DFT results

r²SCAN run on Ta5NbRe4 (space group P4/mmm) finished: theoretical density = 17.51 g cm⁻³, energy above the lowest-energy combination of other phases = 9 meV atom⁻¹, cohesive energy per atom = 7.98 eV atom⁻¹, density of states at the Fermi level = 0.25 per eV per atom
r²SCAN+rVV10 run on trigonal Ge2O6Sb (space group P-31m) finished: theoretical density = 6.29 g cm⁻³, energy above the lowest-energy combination of other phases = 125 meV atom⁻¹, cohesive energy per atom = 4.74 eV atom⁻¹, density of states at the Fermi level = 0.19 per eV per atom
r²SCAN run on tetragonal Br2Cs2F4Sn (space group I4/mmm) finished: theoretical density = 4.41 g cm⁻³, cohesive energy per atom = 3.65 eV atom⁻¹
r²SCAN run on tetragonal Au4Pd2Sr (space group I4/mmm) finished: theoretical density = 13.47 g cm⁻³, energy above the lowest-energy combination of other phases = 21 meV atom⁻¹, cohesive energy per atom = 3.84 eV atom⁻¹, density of states at the Fermi level = 0.33 per eV per atom
r²SCAN+rVV10 run on AgAl3As2Te2 (space group P-4m2) finished: theoretical density = 4.69 g cm⁻³, energy above the lowest-energy combination of other phases = 32 meV atom⁻¹, cohesive energy per atom = 3.66 eV atom⁻¹
r²SCAN run on tetragonal Ca2FGa2N2Na (space group I4/mmm) finished: theoretical density = 3.95 g cm⁻³, energy above the lowest-energy combination of other phases = 47 meV atom⁻¹, cohesive energy per atom = 4.01 eV atom⁻¹, density of states at the Fermi level = 0.10 per eV per atom
r²SCAN run on Li2InAl (space group F-43m) finished: theoretical density = 3.65 g cm⁻³, energy above the lowest-energy combination of other phases = 12 meV atom⁻¹, cohesive energy per atom = 2.56 eV atom⁻¹, density of states at the Fermi level = 0.13 per eV per atom
r²SCAN run on orthorhombic CoGeV (space group Pnma) finished: theoretical density = 7.79 g cm⁻³, energy above the lowest-energy combination of other phases = 97 meV atom⁻¹, cohesive energy per atom = 4.70 eV atom⁻¹, density of states at the Fermi level = 0.25 per eV per atom
r²SCAN run on orthorhombic BaSiSr (space group Pnma) finished: theoretical density = 3.87 g cm⁻³, energy above the lowest-energy combination of other phases = -16 meV atom⁻¹, cohesive energy per atom = 3.31 eV atom⁻¹
r²SCAN run on KBa2GaO4 (space group Pnma) finished: theoretical density = 5.24 g cm⁻³, energy above the lowest-energy combination of other phases = -13 meV atom⁻¹, cohesive energy per atom = 4.80 eV atom⁻¹
r²SCAN run on ZnSc8Ti9N18 (space group R-3m) finished: theoretical density = 4.88 g cm⁻³, energy above the lowest-energy combination of other phases = 30 meV atom⁻¹, cohesive energy per atom = 6.43 eV atom⁻¹, density of states at the Fermi level = 0.32 per eV per atom
r²SCAN run on BeGa2GeN4 (space group Pc) finished: theoretical density = 5.61 g cm⁻³, energy above the lowest-energy combination of other phases = 11 meV atom⁻¹, cohesive energy per atom = 4.76 eV atom⁻¹
r²SCAN run on ZnGeN2 (space group I-42d) finished: theoretical density = 6.09 g cm⁻³, energy above the lowest-energy combination of other phases = 6 meV atom⁻¹, cohesive energy per atom = 4.06 eV atom⁻¹
rev-vdW-DF2 run on LiMg2SbP (space group Cm) finished: theoretical density = 3.00 g cm⁻³, energy above the lowest-energy combination of other phases = 79 meV atom⁻¹, density of states at the Fermi level = 0.10 per eV per atom
r²SCAN run on orthorhombic Ni2Te2W (space group Pnma) finished: theoretical density = 9.13 g cm⁻³, energy above the lowest-energy combination of other phases = 99 meV atom⁻¹, cohesive energy per atom = 4.43 eV atom⁻¹, density of states at the Fermi level = 0.35 per eV per atom
r²SCAN run on rhombohedral Al2F3H3 (space group R32) finished: theoretical density = 2.43 g cm⁻³, energy above the lowest-energy combination of other phases = 37 meV atom⁻¹, cohesive energy per atom = 4.04 eV atom⁻¹
r²SCAN+rVV10 run on monoclinic AsO6TaTe (space group P2_1) finished: theoretical density = 6.06 g cm⁻³, energy above the lowest-energy combination of other phases = 27 meV atom⁻¹, cohesive energy per atom = 5.38 eV atom⁻¹
r²SCAN+U run on rhombohedral BeFe2O8Si2Zn (space group R3) finished: theoretical density = 3.77 g cm⁻³, energy above the lowest-energy combination of other phases = 26 meV atom⁻¹
r²SCAN+rVV10 run on rhombohedral Cd7In3Rb3Sb13Tl (space group R3m) finished: theoretical density = 5.95 g cm⁻³, energy above the lowest-energy combination of other phases = 12 meV atom⁻¹, cohesive energy per atom = 2.41 eV atom⁻¹
GGA-PBEsol run on orthorhombic BSiV (space group Cmcm) finished: theoretical density = 5.04 g cm⁻³, energy above the lowest-energy combination of other phases = 21 meV atom⁻¹, density of states at the Fermi level = 0.21 per eV per atom
r²SCAN run on orthorhombic B5Ir3Mo2 (space group Imm2) finished: theoretical density = 12.88 g cm⁻³, energy above the lowest-energy combination of other phases = -31 meV atom⁻¹, cohesive energy per atom = 6.73 eV atom⁻¹, density of states at the Fermi level = 0.31 per eV per atom
r²SCAN+rVV10 run on monoclinic GaIn4N5 (space group P2_1) finished: theoretical density = 6.84 g cm⁻³, energy above the lowest-energy combination of other phases = 12 meV atom⁻¹, cohesive energy per atom = 3.99 eV atom⁻¹
r²SCAN+U run on monoclinic K3MoO4 (space group P2_1/m) finished: theoretical density = 2.89 g cm⁻³, energy above the lowest-energy combination of other phases = 34 meV atom⁻¹
r²SCAN run on AcMgAl3 (space group I-4m2) finished: theoretical density = 4.67 g cm⁻³, energy above the lowest-energy combination of other phases = -5 meV atom⁻¹, cohesive energy per atom = 3.53 eV atom⁻¹, density of states at the Fermi level = 0.31 per eV per atom